{"formula": "SiCN2H5BrCl2", "sg": "Pmm2", "case": "at 1.5 GPa", "xc": "rev-vdW-DF2", "longest distance from C to its first shell of neighbours [Å]": 1.091, "change in volume [%]": -6.131}
{"formula": "In3AlP3As", "sg": "P3m1, trigonal", "xc": "DFT-LDA", "hole mass (harmonic mean over directions) [m_e]": 0.120}
{"formula": "cubic perovskite BaIrO3", "xc": "DFT (PBE)", "density of states within about 0.2 eV of the Fermi level [states/eV per atom]": 0.880, "spin polarisation near the Fermi level [%]": -23.37}
{"formula": "K2NiO2", "sg": "I4/mmm, tetragonal", "case": "-3.6% biaxial strain in (001), no Poisson relaxation", "xc": "SevenNet-l3i5 (machine-learned potential)", "lowest optical phonon at the zone centre (negative if imaginary) [cm⁻¹]": 90.04}